| formula | space group | system | functional | remark | magnetic moment [μ_B/atom] |
|---|---|---|---|---|---|
| TlCrO2Cl2 | Pmm2 | - | rVV10 | - | 0.5 |
| HoMn2Si2 | I4/mmm | (100) surface, 3.8 Å film | r²SCAN | doubtful: the cell isn't fully relaxed | 2.3 |